cubic AgAl2 [#225] / r²SCAN / net magnetic moment 0.00 μB per atom
trigonal Al2SbTe [#164] / r2SCAN+rVV10 / net magnetic moment 0.00 μB per atom
orthorhombic MnNi5 [#65] / r²SCAN / net magnetic moment 1.17 μB per atom
Zn16ReP7N24 [Pm] / r2SCANh / net magnetic moment 0.04 μB per atom
orthorhombic Pd8As [#65] / r²SCAN / net magnetic moment 0.00 μB per atom
Y2RuPd [P4/mmm] / r²SCAN / net magnetic moment 0.00 μB per atom
trigonal NaZrInB [#164] / r2SCAN+rVV10 / net magnetic moment 0.00 μB per atom
Sm6Ni16AlSi6 [Fm-3m] / r²SCAN (remark: 4f moments left out; the magnetic order is undecided) / net magnetic moment 0.11 μB per atom
monoclinic Ta2O5 [#8] / r²SCAN / net magnetic moment 0.00 μB per atom
orthorhombic LaAl2N3 [#36] / HSE / net magnetic moment 0.00 μB per atom
Ti3Fe4Si [Im-3m] / r²SCAN / net magnetic moment 0.00 μB per atom
tetragonal ZrAg2Al5 [#99] / r²SCAN / net magnetic moment 0.00 μB per atom
monoclinic TiWO5 [#4] / GGA-PBEsol / net magnetic moment 0.00 μB per atom
monoclinic Sn(CO3)2 [#14] / r²SCAN / net magnetic moment 0.00 μB per atom
tetragonal Ag2CdSiS4 [#121] / r²SCAN / net magnetic moment 0.00 μB per atom
orthorhombic Nb2Fe2CoSi [#63] / r²SCAN / net magnetic moment 0.00 μB per atom